Calculated properties

melt-quenched amorphous InGaZnO4 (quench rate 3 K/ps), O atom (bonded to 1 In, 1 Ga and 1 Zn; 2.63 Å from the defect) at an O vacancy holding one H (charge +1; as H on metal; the missing O was bonded to 1 In, 1 Ga and 2 Zn; nearest metals Ga at 1.9 Å, Zn at 2.1 Å, Zn at 2.5 Å, In at 2.6 Å and Ga at 3.5 Å) by DFT-r2SCAN (remark: not checked against measurements; a learned potential made the glass; without the cell's charged background, about 0.2 eV higher per unit of positive charge; with the core hole its sign may differ) → initial-state O 1s binding-energy shift (relative to its element's mean in the defect-free film) 0.10 eV, initial-state O 1s binding-energy shift (relative to the same atom without the defect) 0.33 eV
α-quartz SiO2 (P3221), Zr on Si's site next to interstitial O, charge +2, spin 1, about C1 symmetry, nucleus: O with 1 O at 1.22 Å and 1 Si at 1.91 Å, 1.22 Å from the atom with the most spin by r²SCAN on HSE06 geometries → quadrupole coupling eQVzz/h of ¹⁷O -10.1 MHz, net spin on the atom (in its Voronoi cell) 0.702 electrons
β-phase Si3N4(0001) covered by 6.0 OH and 6.0 NH per nm², reaction O-H* + RuCpEt(CO)2 → O-RuEt(CO)2* + CpH (RuCpEt(CO)2 = dicarbonyl(cyclopentadienyl)(ethyl)ruthenium), 1.50 nm² periodic slab model by HSE06-D3(BJ)//r²SCAN+rVV10 (remark: not checked against measurements; the slab has a lower form) → reaction energy (from the separated reactants to the adsorbed products) 0.29 eV, reaction energy (from the separated reactants to the separated products) 1.22 eV, desorption energy of the gaseous product 0.94 eV
Ru(acac)3 adsorbed on Ru(0001) precovered with 1.3 acac per nm², 1.59 nm² cell, acac: acetylacetonate by rev-vdW-DF2 → net Bader charge on the adsorbate -1.07 e, work function change on adsorption -0.76 eV, highest harmonic wavenumber of the adsorbate 3099 cm-1
CNH(a) → NH(a) + C(a), IrAl(110), Al/Ir termination by harmonic transition-state theory on rev-vdW-DF2 (remark: this method missed its lab check on barriers) → log10 of the forward rate constant in s⁻¹ (200 °C) -9.3, log10 of the forward rate constant in s⁻¹ (300 °C) -5.7, log10 of the forward rate constant in s⁻¹ (400 °C) -3.2, log10 of the backward rate constant in s⁻¹ (300 °C, per site at unit coverages) 3.0
clean Cu(111), surface Cu atom (bonded to 9 Cu, and to Br of the adsorbate; level with the adsorbate-free surface's top heavy atom; one of 6 alike) beside reacted Br2 (split into 2 × Br (on Cu)), at a coverage of 1.14/nm² by RPBE ΔSCF on r²SCAN+rVV10 geometries (remark: other products may be lower) → core-level Cu 2p3/2 binding energy (from the Fermi level, calibrated to one measured line) 932.62 eV, core-level Cu 2p3/2 binding-energy shift (relative to the substrate's own line) -0.19 eV
CoAl (Pm-3m), free-standing 3.02 nm thick (111) film, 37 atomic layers, both faces Al-terminated, 300 K, current along [1-21] by DFT-PBEsol (remark: not checked against measurements) → ballistic conductance per width (Fermi level shifted by -0.2 eV) 15.8 G₀/nm, ballistic conductance per width (Fermi level shifted by -0.1 eV) 16.3 G₀/nm, ballistic conductance per width (Fermi level shifted by +0.1 eV) 16.4 G₀/nm, ballistic conductance per width (Fermi level shifted by +0.2 eV) 19.9 G₀/nm
Si(110) surface with all other surface sites capped by H, reaction SiH3CH3(g) → SiH2CH3* + H* (dissociative adsorption) at two bonded surface atoms (bare Si and bare Si), 1.25 nm² simulation cell by rev-vdW-DF2//r²SCAN+rVV10 (remark: not checked against measurements) → adsorption energy before reaction (negative if bound) -0.46 eV, reaction energy (from the separated reactants to the product) -2.18 eV
clean TiN(100), O atom (bonded to C, and to Ti of the surface) of intact adsorbed tBuCOOH, at a coverage of 0.86/nm² by r²SCAN ΔSCF on r²SCAN+rVV10 geometries (remark: not checked against measurements; at best metastable, as a reacted form is lower) → initial-state part of the O 1s shift (relative to O bonded to C in gaseous tBuCOOH, after adding the adsorbate-free surface's work function) -0.96 eV
CH3 adsorbed on fluorinated monoclinic HfO2(-111), with 18.3 F per nm², coverage 0.76 per nm², intact by r²SCAN+rVV10 (remark: the surface is metastable, as it has a lower form) → deformation energy of the surface 0.10 eV, deformation energy of the adsorbate 0.02 eV, interaction energy of the deformed adsorbate and surface -0.44 eV, nonlocal dispersion term of the adsorption energy -0.16 eV, zero-point energy change on adsorption 0.09 eV, highest harmonic wavenumber of the adsorbate 3294 cm-1
bare Mo(110), reaction MoO2Cl2 → MoO2Cl* + Cl* at a full inhibitor layer of methanethiol (bound by MeSH → CH3S* + ½ H2; 7.8 per nm²), 1.54 nm² cell by r²SCAN+rVV10 (remark: an inhibitor lifts off the surface, over an unknown barrier; an unconfirmed saddle; includes a rearrangement of the surface; the inhibitors move aside, over an unknown barrier) → reacting Mo-Cl distance at the transition state (shorter of two) 3.09 Å, reacting Mo-Cl distance at the transition state (longer of two) 3.60 Å
gas-phase ligand exchange Ti(N(CH3)2)3Cp + AlH3 → TiH(N(CH3)2)2Cp + AlH2(N(CH3)2) by ωB97X-D3(BJ) → transition-state entropy at 298 K and 1 bar (relative to the separated reactants, singlet path) -189.0 J/(mol K), zero-point contribution to the transition-state enthalpy (relative to the separated reactants, singlet path) 17.6 kJ/mol
alpha-Al2O3, In substitutional on Al (InAl), charge +1, spin 1/2, about C1 symmetry, nucleus: Al with 6 O at 1.82 to 1.96 Å, 1.95 Å from the atom with the most spin by PBEsol on HSE06 geometries (remark: the isotropic part lacks core polarization) → isotropic ²⁷Al hyperfine coupling a -8.13 MHz, axial ²⁷Al hyperfine coupling b (A∥ = a + 2b) 0.49 MHz
bare monoclinic ZrO2(-111), ordered monolayer of the thiol C11H24S (R-SH → RS* + H*, R = undecyl, H* on a surface anion) by rev-vdW-DF2 (remark: this kind of calculation missed its lab check; at one density or more, protons moved, so the layer isn't quite the equation's product) → packing density with the lowest energy per molecule (out of 2.25 and 4.51) 2.25 molecules/nm²